protolytic equilibrium [Sb(C6H6O7)(OH)(H2O)] ⇌ [Sb(C6H4O7)(H2O)2]⁻ + H⁺ in aqueous medium, ligand, in any protonation state: citrate by PBE0-D3(BJ)/SMD//B3LYP-D4 with 12 explicit outer waters (remark: the same calculation in ωB97M-V/SMD missed its lab check; the method's mean absolute error on like measurements is 2.2 log units) -> pKa (25 °C) 4.1
BCl3/m-WO3(001) (clean surface), coverage 0.92 per nm², intact by ωB97M-V//r2SCAN+rVV10 (remark: not checked against measurements) -> adsorption energy E_ads (negative = exothermic) -0.96 eV
hydroxylated anatase TiO2(001) surface (4.7 terminal OH/nm²), F atom (in F3Ti; bonded to Ti; one of 3 alike) of the adsorbed product of the step O-H* + TiF4 → O-TiF3* + HF, coverage 0.78 per nm² by HSE06 ΔSCF on r2SCAN+rVV10 geometries (remark: not checked against measurements; the real surface's full reconstruction is left out; the product may have lower forms) -> F 1s core-electron binding energy shift (ΔCEBE) relative to F bound to Ti in an isolated TiF4 molecule -2.79 eV
monoclinic ZrO2 (P21/c), C on O's site, on the O site with 3 Zr neighbours at a mean 2.09 Å, net spin 1 μB at charge +5 and 0 μB at charge +4, in a metastable form at charge +4 by DFT (r2SCAN) (remark: it has rearranged away from the named sites; one charge is never the lowest (negative U); the host also self-traps holes; such energies were too low in their lab check) -> vertical PL energy, valence band hole captured by the defect at q = +4 0.27 eV, vertical photoionisation energy for hole release from charge state +5 3.38 eV
wurtzite AlN (P6_3mc), Ge_{Al}-Li_{Al} pair, charge 0, spin 1/2, about Cs symmetry, nucleus: Al with 4 N at 1.87 to 1.90 Å, 1.89 Å from the atom with the most spin by DD-PBE0 on HSE06 geometries (remark: the isotropic part lacks core polarization) -> isotropic hyperfine parameter a for ²⁷Al -27.2 MHz, b(²⁷Al) = (A_∥ − A_iso)/2 1.10 MHz
a-InZnO (In:Zn = 1:2), Zn atom (bonded to 4 O; 3.40 Å from the defect) at an O vacancy holding one H (charge -1; as H on metal; the missing O was bonded to 3 Zn; nearest metals Zn at 1.7 Å, Zn at 1.7 Å, Zn at 2.8 Å, Zn at 3.1 Å and In at 3.1 Å) by LAK on r2SCAN geometries (remark: such values missed their lab check; a learned potential made the glass; it may ionize in a larger cell; metals trap two of the electrons, and in HSE06 such forms are almost never as stable as charge +1; includes a lasting rearrangement of the glass; the sign means little, as η is near 1) -> ⁶⁷Zn quadrupolar coupling constant C_Q -14.2 MHz
an extra W atom in amorphous Si3N4, Fermi level at mid-gap by r2SCAN+rVV10 on r2SCAN geometries (remark: not checked against measurements; a learned potential made the glass; no lower charge was tried; the guest binds to a flaw of the glass in some cells) -> charge state with the lowest formation energy 0.00 e
GaN (P63mc), ordered alloy with Sc on 1 of 4 Ga sites, wurtzite structure, neutral Ga3ScN4 cell of symmetry P3m1, Sc fills whole (0001) planes, in shear on (10-10) along [-12-10], other stresses relaxed by DFT (r2SCAN) (remark: a metastable form, as the cell has a lower one with no load) -> relative volume change at 21% shear strain -1.5 %, relative volume change at 23.1% shear strain -2.0 %, relative volume change at 24.5% shear strain -2.3 %, relative volume change at 26.2% shear strain -2.7 %, relative volume change at 28% shear strain -3.2 %
amorphous In-Ga-Zn oxide (In:Ga:Zn = 4:2:3), Ga atom (bonded to 4 O; 3.30 Å from the defect) at an O vacancy holding one H (charge -1; as H on metal; the missing O was bonded to 2 In and 2 Zn; nearest metals In at 1.7 Å, In at 2.1 Å, Zn at 2.3 Å, Zn at 2.3 Å and In at 3.2 Å) by DFT (r2SCAN) (remark: not checked against measurements; a learned potential made the glass; metals trap two of the electrons, and in HSE06 such forms are almost never as stable as charge +1; without the cell's charged background, about 0.2 eV higher per unit of positive charge; with the core hole its sign may differ) -> initial-state Ga 1s binding energy relative to the average for gallium in the defect-free film -0.03 eV, Ga 1s binding energy shift without final-state effects, relative to the same atom in the absence of the defect -0.13 eV
thermal ALD of CuAl2 on Al/Cu-terminated θ-CuAl2(101) from [Cu(Me-amd)]2, then Al(CH3)3, doses: 10 Pa for 2 s then 100 Pa for 10 s, with 5 s purges, Me-amd: N,N'-dimethylacetamidinate by a mean-field microkinetic model on optB88-vdW//rev-vdW-DF2 (worse than guessing on published processes) (remark: this model missed its lab check; growth from the precursor alone may be false; the precursor already loosens a ligand as it lands; the model has no sink for the precursor's carbon, so any that stays limits growth; saturation is unsure, as dense layers rebuild the surface; no growth of CuAl2, with solid C favoured; that may be false, as this functional puts deposition too far uphill; a gap in growth may be false, as a full layer can jam in the model) -> net growth per cycle (GPC) of Al at 200 °C 0.031 atoms/nm², net growth per cycle (GPC) of Cu at 200 °C 0.047 atoms/nm²
Ru (P63/mmc), cleavage through a sheet of Al on Ru sites in the (0001) plane, 5.26 Al per nm² or 1 per 3 primitive cells of the plane, neutral cell, cut between atomic planes 2.13 Å apart by r2SCAN+rVV10 on r2SCAN geometries (remark: the same calculation in r2SCAN missed its lab check) -> change in relaxed cleavage energy per aluminum atom (energy of segregation from the crystal to the cleaved surface, negative means embrittlement) -1.15 eV, relative change in relaxed W_sep vs. the pure crystal -14.8 %
A-type La2O3, N_{O}-N_{O} pair, charge -1, spin 1/2, on the O site with 6 La at a mean 2.73 Å and the O site with 4 La at a mean 2.39 Å, about Cs symmetry, nucleus: La with 6 O at 2.35 to 2.74 Å and 1 N at 2.74 Å, 2.74 Å from the atom with the most spin, mean of 2 alike by PBEsol on HSE06 geometries (remark: this charge is never the stable one) -> net unpaired spin inside the atomic Voronoi polyhedron 0.012 electrons
diamond-cubic Ge (Fd-3m), P on Ge's site next to S on Ge's site, at the measured lattice, charge +1, atom: S with 3 Ge at 2.37 Å, part of the defect by PBEsol ΔSCF on r2SCAN geometries (remark: such values missed their lab check, which had only other elements; one k-point can split like atoms by about 0.3 eV; less sure, as charge may have moved towards the hole) -> S 2p XPS chemical shift vs. S on the Ge site (q = 0) 0.19 eV
Ti2CN (I4_1/amd), V_{Ti}-mediated Pt_{Ti} diffusion, an ordered alloy by optB86b-vdW on r2SCAN geometries (remark: not checked against measurements) -> solute–vacancy binding enthalpy at 0 K (positive when the pair is bound) 0.49 eV
monoclinic HfO2 (P21/c), Sc on Hf's site next to Zr on Hf's site, charge +1, spin 1, about C1 symmetry, nucleus: Zr with 7 O at 2.04 to 2.28 Å, part of the defect, 4.53 Å from the atom with the most spin by hybrid DFT (HSE06) (remark: the isotropic part is numerically unsure by about 3 MHz; the isotropic part lacks core polarization) -> ⁹¹Zr hyperfine interaction tensor eigenvalue closest to zero 0.81 MHz, intermediate-magnitude principal value of the ⁹¹Zr hyperfine tensor 1.00 MHz, largest-magnitude principal value of the ⁹¹Zr hyperfine tensor 1.12 MHz
TiC (Fm-3m), P_{i} center, P takes a site of C and pushes that atom out, under 1 bar each of PH3 and H2, if no compound forms by DFT (r2SCAN) (remark: not checked against measurements; the lowest interstitial has a host atom off its site, which may take a high barrier to reach; in the undisturbed crystal it would dissolve less, bind to vacancies more strongly and perhaps move faster) -> log10 of the phosphorus solubility (atoms per host atom) at 100 °C -54.6, log10 of the phosphorus solubility (atoms per host atom) at 400 °C -29.6, log10 of the phosphorus solubility (atoms per host atom) at 800 °C -17.9
intermediate in the aqueous cleavage of the Si-C bond of SiF3-CH2SiH3 (a cluster model of SiC or SiCO) by OH⁻ with N(CH3)4⁺, 3 further explicit waters, etchant at 1 mol/L, its parts already together, associative path; at this point: adduct by ωB97M-V/SMD//B3LYP-D4 -> Wiberg bond index of the Si–C bond to the leaving group 0.74, IAO partial charge of the central Si 1.90 e, net atomic charge of the leaving C from IAO population analysis -1.12 e, Wiberg bond index of the newly formed Si–O bond 0.70
amorphous Ga-Zn oxide (Ga:Zn = 1:2), Ga atom (bonded to 4 O; 3.67 Å from the defect) at an O vacancy (charge +2; the missing O was bonded to 3 Zn; nearest metals Zn at 1.8 Å, Zn at 1.9 Å, Ga at 3.0 Å, Ga at 3.1 Å and Ga at 3.2 Å) by DFT (r2SCAN) (remark: such values missed their lab check; a learned potential made the glass; includes a lasting rearrangement of the glass; the sign means little, as η is near 1) -> nuclear quadrupole coupling constant C_Q of ⁷¹Ga -20.1 MHz, η (EFG) 0.98
HfZrO4 (Pc), F on O's site next to Ta on Hf's site, polar orthorhombic phase, Hf and Zr in alternate (001) planes, charge -1, spin 1/2, on the O site with 2 Hf and 2 Zr at a mean 2.19 Å, about C1 symmetry, nucleus: Zr with 7 O at 2.04 to 2.31 Å, 3.17 Å from the atom with the most spin by DD-PBE0 on HSE06 geometries (remark: hardly checked against measurements for such a metal; this charge is never the stable one; the isotropic part is numerically unsure by about 3 MHz; the isotropic part lacks core polarization) -> ⁹¹Zr isotropic hyperfine coupling constant 20.1 MHz
C (Fd-3m), Sn on C's site next to a vacancy of C, charge -1, spin 1/2, about C2h symmetry, nucleus: C with 3 C at 1.51 Å and 1 Sn at 2.08 Å, 2.84 Å from the atom with the most spin, mean of 2 alike by PBEsol on HSE06 geometries (remark: not a gapped ground state in this method) -> ¹³C isotropic hyperfine parameter a_iso 15.6 MHz, anisotropic ¹³C HFC A_aniso (A∥ = A_iso + 2A_aniso) 6.57 MHz, net unpaired spin inside the atomic Voronoi polyhedron 0.057 electrons
perovskite-phase CaTiO3 with La occupying 1 of the Ca sites and Sc occupying 1 of the Ti sites in 8 formula units, one quasi-random cell, stress-free, space group P1, pseudocubic axes a ≤ b ≤ c by DFT-PBEsol (remark: the same calculation in PBEsol on the r2SCAN+rVV10 structure missed its lab check) -> a-axis high-frequency permittivity ε_∞ 5.94, ε_∞ (E ∥ b) 5.92, optical-frequency dielectric constant for E ∥ c 5.88
(0001)-oriented α-Al2O3 with a hydroxylated surface (15.3 bridging OH sites/nm²), band of the antisymmetric Mo-Cl stretch of Cl bonded to Mo (2 modes per cell) at the reacting site before the step O-MoCl4* + H2O → O-MoCl3(OH)* + HCl (earlier: MoCl5 binds at O-H and loses Cl as HCl), 1.4 nm² cell by r2SCAN+rVV10 (remark: such values missed their lab check in r2SCAN+rVV10; less sure, as it couples to atoms that were held) -> intensity-weighted harmonic frequency ΣI_iω_i/ΣI_i 381 cm-1, harmonic frequency with H replaced by D 382 cm-1
the aqueous cleavage of the Sn-N bond of SnF3-NHSn(OH)3 (a cluster model of the oxidised surface of a nitride of Sn) by OH⁻, 3 further explicit waters, etchant at 1 mol/L, hydrolysis by PBE0-D3(BJ)/SMD//B3LYP-D4 (remark: this method missed its lab check; the change with temperature is unreliable; rough, as its top isn't a saddle; the metal has fewer neighbors than in many solids, so may react far more easily than its film; the metal may hold too few waters; ωB97M-V's barriers on metals are below measured ones; forms with a further bridge, which can be much lower, were left out) -> per-bond log10 TST rate (rate in s⁻¹) for 1 M etchant at T = 80 °C -0.1
silicon (100) surface (2×1) whose dimers each carry one hydrogen atom and one NH2 group, with all the groups on the same side of the row, In atom (in C2H6In; bonded to 2 C, and to 2 N of the surface) of the adsorbed product of the step N-H* + InMe3 → N-InMe2* + CH4, coverage 0.85 per nm² by r2SCAN on r2SCAN+rVV10 geometries (remark: the product may have lower forms) -> In Bader charge (ground state) 1.35 e, Bader charge on In in the core-hole state, including the charge of the hole 1.72 e, adsorbate Bader electron gain in the core-hole state (overstates charge transfer) 0.28